Calculated properties

Formula, Space group, System, Theory, Remark, Result, experiment
K2SbNbO6, Pmm2, biaxially strained by -1% in the (100) plane, DFT-PBEsol, -, average electron effective mass 0.25 m_0, -
NiCoRuSi6, I4mm, -, DFT-PBEsol, -, mean density of states in a window of roughly ±0.2 eV centred on EF 0.367 states/eV per atom, -
HfSiO4, Cmmm, pressurized to 6 GPa, PW91, -, reciprocal of the direction-averaged inverse hole effective mass 1.684 m_0, -
MoW2O9, Cmmm, biaxially strained by -1.5% in the (001) plane, DFT-PBEsol, -, strain energy per atom 10.58 meV per atom; average in-plane stress (tensile positive) -7.302 GPa, -
AuSn4, Ccce, +2.4% uniaxial strain along [001], DFT (LDA), -, calculated electronic band gap 0.00 eV, -
Li2PbPBi, P4mm, -, DFT-PBEsol, -, formation energy per atom -0.16 eV/atom, -
Ru2LaP2, I4/mmm, -, DFT (LDA), -, mean density of states in a window of roughly ±0.2 eV centred on EF 0.502 states/eV per atom, -
SnTi2PbO6, P4mm, biaxially strained by +0.75% in the (110) plane, DFT-r2SCAN, -, lattice parameter a 5.419 angstrom; unit-cell parameter c 4.571 angstrom; ρ 6.403 g/cm³; average distance from each atom to its closest neighbor 1.969 angstrom; minimum first-shell distance around Ti 1.731 angstrom; d_max from Ti to its first coordination shell 1.731 angstrom, -
Ba2FeSnO6, P4/mmm, -2.25% uniaxial strain along [001], DFT-PBEsol, doubtful, mean density of states in a window of roughly ±0.2 eV centred on EF 0.099 states/eV per atom; degree of spin polarisation around EF 2.71 %, -
Ga3AlAs4, Pmm2, -, DFT (LDA), -, cell volume per atom 22.4 A^3/atom, -
SnO2, Fd-3m, -, HSEsol, -, calculated Eg (direct) 3.400 eV, "SnO2 (rutile, P42/mnm): band gap 3.5 eV"
Al2InP3, P3m1, "+2% uniaxial deformation along [1-100], cell otherwise fixed", GW (G0W0 from PBE), -, calculated electronic band gap 1.87 eV, -
GaAlAsSb, R3m, -, DFT-r2SCAN, -, calculated electronic band gap 0.00 eV, -
CdHgAsCl, P3m1, -, PBE+D3(BJ), -, lattice parameter a 4.471 angstrom; unit-cell parameter c 6.941 angstrom; ρ 5.852 g/cm³; average distance from each atom to its closest neighbor 2.635 angstrom, -
Cr3TiN2, Imm2, -, LAK, -, mean density of states in a window of roughly ±0.2 eV centred on EF 0.578 states/eV per atom, -
Sn2Cd3Ag3, Pmm2, "+1.5% shear, axes [001] and [100]", DFT-PBEsol, -, average distance from each atom to its closest neighbor 2.897 angstrom; minimum first-shell distance around Sn 2.996 angstrom; d_max from Sn to its first coordination shell 3.463 angstrom, -
SnCdGe2O7, C2, biaxially strained by -1.6% in the (001) plane, r2SCAN+rVV10, -, cell volume per atom 12.6 A^3/atom, -
Cd3Pr, R-3m, +2% biaxial strain in the (0001) plane, PET-OMat-S (machine-learned potential), -, strain energy per atom 5.089 meV per atom; average in-plane stress (tensile positive) 1.622 GPa, -
Rb4Si2GeCS2, Cm, "+2.4% uniaxial deformation along [100], cell otherwise fixed", PBEsol+D3(BJ), -, calculated electronic band gap 1.17 eV, -
Sn6PAs3, R-3m, pressurized to 2 GPa, DFT-r2SCAN, doubtful, mean density of states in a window of roughly ±0.2 eV centred on EF 0.279 states/eV per atom, -
Ti2ZrHfN4, R3m, -, PET-OMAD-S (machine-learned potential), -, min. optical phonon freq. at Γ (imag. as negative) 116.0 cm^-1, -
Bi2Te, P4/nmm, at 1.5 GPa, PBE+D3(BJ), -, cell volume per atom 29.1 A^3/atom, -
YLuO3, P3m1, -, DFT-PBE, -, reciprocal of the direction-averaged inverse hole effective mass 0.838 m_0; shear modulus (VRH average) 40.39 GPa; aggregate Young's modulus Y (VRH) 111.0 GPa; elastic tensor component C11 251.2 GPa; elastic tensor component C12 144.5 GPa, -
HfV2Si, Fm-3m, -, LDA (VWN), doubtful, mean density of states in a window of roughly ±0.2 eV centred on EF 0.967 states/eV per atom; mean magnitude of the group velocity on the Fermi surface 1.888 10⁵ m/s, -
Al9Co2Ba, P6/mmm, -, DFT-PBE, -, cell volume per atom 18.0 A^3/atom, -
graphite (C), P6_3/mmc, biaxially strained by -1.6% in the (0001) plane, DFT (LDA), -, strain energy per atom 19.71 meV per atom; average in-plane stress (tensile positive) -22.63 GPa, -
C54-TiSi2, -, pressurized to 1.5 GPa, WC, -, mean density of states in a window of roughly ±0.2 eV centred on EF 0.361 states/eV per atom, -
monoclinic ZrO2, P2_1/c, "+3.6% shear, axes [010] and [001]", DFT-PBE, doubtful: the differences between the cells may be largely numerical noise or rounding, average electron effective mass 1.72 m_0, -
Sn4S5Se3, R3m, [1-100] axis strained uniaxially by -0.75%, DFT (LDA), -, average electron effective mass 0.31 m_0, -
VSe2, -, ultrathin sheet, DFT-PBE, -, min. optical phonon freq. at Γ (imag. as negative) 117.9 cm^-1, -
SnGeSSe, Pm, -1.5% biaxial strain in the (001) plane, r2SCAN+rVV10, doubtful, average electron effective mass 0.26 m_0, -
SnSi3Ge4, Amm2, "ε_biax = +2.4% in the (010) plane, all other strains zero", GFN1-xTB (tight binding), -, strain energy per atom 13.29 meV per atom; average in-plane stress (tensile positive) 3.419 GPa, -